First-principles data

[r2SCAN+rVV10] La6GeSe3S2 (space group C2/m, No. 12): mean Bader charge (La) = 1.57 e, mean Bader charge (Ge) = -1.90 e, mean Bader charge (Se) = -1.46 e, mean Bader charge (S) = -1.58 e
[DFT (r2SCAN)] PrCr2Si2C (space group P4/mmm, No. 123): mean Bader charge (Pr) = 1.53 e, mean Bader charge (Cr) = 0.79 e, mean Bader charge (Si) = -0.83 e, mean Bader charge (C) = -1.46 e
[r2SCAN+rVV10] Ta2NbSe2S4 (space group P3m1): mean Bader charge (Ta) = 1.88 e, mean Bader charge (Nb) = 1.49 e, mean Bader charge (Se) = -0.73 e, mean Bader charge (S) = -0.95 e
[DFT (r2SCAN)] La2Au3Zn6 (space group P-62m, No. 189): mean Bader charge (La) = 1.64 e, mean Bader charge (Au) = -1.22 e, mean Bader charge (Zn) = 0.06 e
[DFT (r2SCAN)] BaMnAgAs2 (space group I-4m2, No. 119): mean Bader charge (Ba) = 1.37 e, mean Bader charge (Mn) = 0.86 e, mean Bader charge (Ag) = -0.10 e, mean Bader charge (As) = -1.07 e
[DFT (r2SCAN)] YIrIn2 (space group Cmcm, No. 63): mean Bader charge (Y) = 1.71 e, mean Bader charge (Ir) = -1.78 e, mean Bader charge (In) = 0.04 e
[DFT (r2SCAN)] Ag6SnBi (space group Pmm2, No. 25): mean Bader charge (Ag) = -0.05 e, mean Bader charge (Sn) = 0.22 e, mean Bader charge (Bi) = 0.11 e
[r2SCAN+rVV10] Y3SbP (space group Pnma, No. 62): mean Bader charge (Y) = 1.43 e, mean Bader charge (Sb) = -2.10 e, mean Bader charge (P) = -2.20 e
[DFT (r2SCAN)] Na3P (space group P6_3cm, No. 185): mean Bader charge (Na) = 0.77 e, mean Bader charge (P) = -2.32 e
[DFT (r2SCAN)] Y4Co2Zn3 (space group P2/m, No. 10): mean Bader charge (Y) = 1.46 e, mean Bader charge (Co) = -1.20 e, mean Bader charge (Zn) = -1.14 e
[DFT (r2SCAN)] K3Cm(PO4)2 (space group P2_1/m, No. 11): mean Bader charge (K) = 0.87 e, mean Bader charge (Cm) = 2.25 e, mean Bader charge (P) = 3.85 e, mean Bader charge (O) = -1.57 e
[DFT (r2SCAN)] Na3AgCl4 (space group I4/mmm, No. 139): mean Bader charge (Na) = 0.88 e, mean Bader charge (Ag) = 0.60 e, mean Bader charge (Cl) = -0.81 e
[DFT (r2SCAN)] TiNiRhGa (space group F-43m): mean Bader charge (Ti) = 1.46 e, mean Bader charge (Ni) = -0.44 e, mean Bader charge (Rh) = -1.23 e, mean Bader charge (Ga) = 0.21 e
[r2SCAN+rVV10] C6H4BrNO2 (space group P2_1/c, No. 14): mean Bader charge (C) = 0.46 e, mean Bader charge (H) = 0.25 e, mean Bader charge (O) = -1.23 e, mean Bader charge (N) = -1.33 e, mean Bader charge (Br) = 0.00 e
[DFT (r2SCAN)] EuHBr (space group P4/nmm, No. 129): mean Bader charge (Eu) = 1.49 e, mean Bader charge (H) = -0.70 e, mean Bader charge (Br) = -0.78 e
[DFT (r2SCAN)] Sr2PdSi (space group Amm2, No. 38): mean Bader charge (Sr) = 1.31 e, mean Bader charge (Pd) = -1.53 e, mean Bader charge (Si) = -1.09 e
[DFT (r2SCAN)] Pr2AuP3 (space group Pnma, No. 62): mean Bader charge (Pr) = 1.72 e, mean Bader charge (Au) = -0.50 e, mean Bader charge (P) = -0.98 e
[DFT (r2SCAN)] Na2MgCdF6 (space group P21/c): mean Bader charge (Na) = 0.91 e, mean Bader charge (Mg) = 1.79 e, mean Bader charge (Cd) = 1.49 e, mean Bader charge (F) = -0.85 e
[r2SCAN+rVV10] CsLuS2 (space group P63/mmc): mean Bader charge (Cs) = 0.78 e, mean Bader charge (Lu) = 2.00 e, mean Bader charge (S) = -1.39 e
[r2SCAN+U] Ba2MnTiO6 (space group R-3m): mean Bader charge (Ba) = 1.60 e, mean Bader charge (Mn) = 1.98 e, mean Bader charge (Ti) = 2.31 e, mean Bader charge (O) = -1.25 e
[DFT (r2SCAN)] AgPdTi2F11 (space group C2/m, No. 12): mean Bader charge (Ag) = 0.89 e, mean Bader charge (Pd) = 1.43 e, mean Bader charge (Ti) = 2.54 e, mean Bader charge (F) = -0.67 e
[DFT (r2SCAN)] ScMg3Zn8 (space group P3m1, No. 156): mean Bader charge (Sc) = 1.44 e, mean Bader charge (Mg) = 1.55 e, mean Bader charge (Zn) = -0.76 e
[DFT (r2SCAN)] Ta4GeC2S (space group P-6m2): mean Bader charge (Ta) = 1.59 e, mean Bader charge (Ge) = -1.02 e, mean Bader charge (C) = -2.01 e, mean Bader charge (S) = -1.33 e
[DFT (r2SCAN)] SrLa2Pd2 (space group P4/mbm): mean Bader charge (Sr) = 0.84 e, mean Bader charge (La) = 1.20 e, mean Bader charge (Pd) = -1.62 e